Compound & Method & Remark & Result \\
\hline
wurtz-stannite Cu2HgSiSe4(110)/hexagonal ZnO(10-10) junction & r2SCAN+rVV10 & - & work per unit area to separate the interface into two free surfaces 0.56 J/m2; minimum interfacial distance 2.01 angstrom; interfacial dipole 0.12 eV \\
hexagonal Ti5Si3(10-10)/orthorhombic FeAl3Si2(100) junction & r2SCAN+rVV10 & - & work per unit area to separate the interface into two free surfaces 3.55 J/m2; minimum interfacial distance 2.34 angstrom; contact potential difference Φ(Ti5Si3) − Φ(FeAl3Si2) -0.94 eV \\
tetragonal AgAlSe2(101)/cubic GaP(100) junction & r2SCAN+rVV10 & - & work per unit area to separate the interface into two free surfaces 0.79 J/m2; minimum interfacial distance 2.32 angstrom; interfacial dipole 0.49 eV \\
tetragonal FeNi(101)/rhombohedral GeSb2Te4(0001) junction & r2SCAN+rVV10 & this method failed a lab check: work of separation & work per unit area to separate the interface into two free surfaces 1.42 J/m2 \\
Tl(0001)/Al-ended Ta2AlC(0001) (211 MAX type) & r2SCAN+rVV10 & - & reversible work per unit area to separate the interface into two free surfaces 1.50 J/m2; work of adhesion Wad (at most 2γ_metal) 0.94 J/m2; Young contact angle θY 0 degrees; interface spacing 2.57 angstrom \\
cubic ZrO2(111)/TiO2(100) [P4_2/mnm] junction & r2SCAN+rVV10 & - & work per unit area to separate the interface into two free surfaces 1.50 J/m2; minimum interfacial distance 1.80 angstrom; interfacial dipole -0.72 eV \\
cubic YbHg(111)/hexagonal Cr2AlC(0001) junction & r2SCAN+rVV10 & - & work per unit area to separate the interface into two free surfaces 2.79 J/m2; minimum interfacial distance 2.75 angstrom; contact potential difference Φ(YbHg) − Φ(Cr2AlC) -0.71 eV \\
CrB-type NiB(010)/rhombohedral KPrO2(10-14) junction & r2SCAN+rVV10 & this method failed a lab check: work of separation & work per unit area to separate the interface into two free surfaces 0.77 J/m2 \\
P63/mmc MoS2(0001) on P63/mmc MoSe2(0001) & r2SCAN+rVV10 & - & work per unit area to separate the interface into two free surfaces 0.38 J/m2; minimum interfacial distance 3.62 angstrom; interfacial dipole 0.07 eV \\
hexagonal Ti2AlC(0001)/cubic RbCl(110) junction & r2SCAN+rVV10 & this method failed a lab check: work of separation & work per unit area to separate the interface into two free surfaces 0.86 J/m2 \\
P-4m2 AlInAs2(001) [zincblende (100)] on P4/nmm SnO(001) & r2SCAN+rVV10 & - & work per unit area to separate the interface into two free surfaces 0.26 J/m2; minimum interfacial distance 3.40 angstrom; interfacial dipole 0.50 eV \\
hexagonal Cr2AlC(10-10)/cubic LaSe(100) junction & r2SCAN+rVV10 & - & work per unit area to separate the interface into two free surfaces 1.36 J/m2; minimum interfacial distance 2.57 angstrom; contact potential difference Φ(Cr2AlC) − Φ(LaSe) 2.19 eV \\
monoclinic MoO2(010)/cubic CdTe(100) junction & r2SCAN+rVV10 & this method failed a lab check: work of separation & work per unit area to separate the interface into two free surfaces 0.65 J/m2 \\
anti-Ruddlesden-Popper Ca4P2O(101)/TiSi2-type RuAl2(001) junction & r2SCAN+rVV10 & - & work per unit area to separate the interface into two free surfaces 1.50 J/m2; minimum interfacial distance 2.57 angstrom; interfacial dipole -2.33 eV \\
SiC(110) [F-43m]/tetragonal Ba4As2O(001) junction & r2SCAN+rVV10 & - & work per unit area to separate the interface into two free surfaces 1.03 J/m2; minimum interfacial distance 2.47 angstrom; interfacial dipole 2.44 eV \\
Cmcm TaB(111) on Im-3 IrAs3(110) & r2SCAN+rVV10 & this method failed a lab check: work of separation & work per unit area to separate the interface into two free surfaces 3.14 J/m2 \\